Sb<sub>2</sub>O(SO<sub>4</sub>)(TeO<sub>3</sub>) in P-1 | DFT-r2SCAN | mean electron effective mass: 2.10 electron masses